Crystal, Symmetry, Case, Theory, Net spin on all the O atoms [electrons], Net spin on all the Pt atoms [electrons], Net spin on all the Si atoms [electrons]
alpha-quartz silica, P3221, "point defect Pt(i), q = +1, S = 1/2, approximately C2 symmetry", PBEsol on HSE06 geometries, 0.28, 0.71, 0.01